DFT results

Na<sub>5</sub>Bi(P<sub>2</sub>O<sub>7</sub>)<sub>2</sub> (P-1, no. 2) by DFT-r2SCAN -> CBM effective mass 2.00 m_e
Li₇US₆ (R3) by DFT-r2SCAN -> CBM effective mass 22.00 m_e
NdDyH<sub>2</sub>I<sub>4</sub> (P-6m2, no. 187) by r²SCAN+rVV10 -> CBM effective mass 1.00 m_e
Tl₃La₂CeSe₆ (C2/m) by r²SCAN+rVV10 -> CBM effective mass 11.00 m_e
CaTiWO<sub>6</sub> (P-31c, no. 163) by DFT-r2SCAN -> CBM effective mass 13.00 m_e
BaLaAuO3 (Cmcm) by DFT-r2SCAN -> CBM effective mass 1.00 m_e
K<sub>2</sub>PdBi<sub>2</sub> (Cmcm, no. 63) by r²SCAN+rVV10 -> CBM effective mass 0.13 m_e
Li<sub>3</sub>V<sub>5</sub>O<sub>10</sub> (P-1, no. 2) by r²SCAN+U -> CBM effective mass 5.60 m_e
Cs7SbH2Br2 (Imm2) by r²SCAN+rVV10 -> CBM effective mass 0.46 m_e
Fe2ScO2(BO3) (Pbam) by r²SCAN+U -> CBM effective mass 2.70 m_e
dicesium hexachloroplutonate (Fm-3m, no. 225) by r²SCAN+rVV10 -> CBM effective mass 9.00 m_e
α-quartz BeF2 (P3121) by DFT-r2SCAN -> CBM effective mass 0.65 m_e
PmPdSbO<sub>6</sub> (P-31c, no. 163) by DFT-r2SCAN -> CBM effective mass 3.00 m_e
RbTaS3 (P21/m) by r²SCAN+rVV10 -> CBM effective mass 0.54 m_e
Ba2Cu2PtO6 (R-3m) by DFT-r2SCAN -> CBM effective mass 3.60 m_e
MnTiO4 (P2/c) by r²SCAN+U -> CBM effective mass 4.70 m_e